Simulation summary

Formula	Space group	Theory	Result
Fe3Ni4Pt4	Immm, orthorhombic	r²SCAN	⟨V_Bader⟩(Fe) 9.9 Å^3; ⟨V_Bader⟩(Ni) 10.7 Å^3; ⟨V_Bader⟩(Pt) 17.3 Å^3
melilite-type Y2Be2SiO7	-	r2SCAN shifted to the HSE06 gap	direct absorption onset at α = 1 μm⁻¹ 7.03 eV; theoretical blueshift of the absorption onset from the bandgap 0.03 eV; direct absorption onset at α = 10 μm⁻¹ 7.66 eV; optical absorption coefficient for vertical transitions at a wavelength of 589 nm 0.00 per μm; theoretical maximum power conversion efficiency of a 0.5 μm thick solar cell from direct absorption 0.0 %
Ni14PdPt	Amm2, orthorhombic	r²SCAN	average Ni Bader charge 0.07 e; average Pd Bader charge -0.29 e; average Pt Bader charge -0.63 e
C12H10N2O5Pb	Cc, monoclinic	r2SCAN+rVV10	average N Bader charge -1.32 e; average H Bader charge 0.20 e; average Pb Bader charge 1.48 e; average C Bader charge 0.46 e; average O Bader charge -1.27 e
C4H2O4N2	P21/c, monoclinic	r2SCAN+SOC	valence-band spin splitting 0.00 meV; spin-splitting coefficient αVB 0.00 eV Å; spin splitting ΔCB 0.00 meV; conduction-band spin-splitting constant α 0.00 eV Å
K2AmF7	C2/c	r²SCAN	size of the spin moment per americium atom with spin-orbit interaction included 3.49 μ_B; net spin moment with SOC 3.83 μB per formula unit
Sr2Ni3AgAs4	P-4m2	r²SCAN	interband part of Im ε(ω) at a photon energy of 3 eV 8.2; interband part of Im ε(ω) at a photon energy of 5 eV 7.3
Sr2Au3Zn5	Ibam, orthorhombic	r²SCAN	plasma frequency 4.50 eV; rms band velocity at the Fermi level 6.23 ×10⁵ m/s; λ × ρ0 16.7 ×10⁻¹⁶ Ω m²; lowest Drude plasma frequency 4.05 eV; ħω_p (max) 4.94 eV; ρλ product along the best axis 13.5 ×10⁻¹⁶ Ω m²
Er3Ni6Ga2	Im-3m, cubic	r²SCAN	E_f -0.58 eV/atom
NaNpCl6	C2/m, monoclinic	r2SCAN+rVV10	⟨V_Bader⟩(Na) 9.3 Å^3; ⟨V_Bader⟩(Np) 16.9 Å^3; ⟨V_Bader⟩(Cl) 32.9 Å^3
ZrFe5Ga7	Imm2, orthorhombic	r²SCAN	D(EF) 0.44 per eV per atom
TaNbGe4	C2/m, monoclinic	r²SCAN	Fermi-level density of states g(EF) in the presence of SOC 0.27 per eV per atom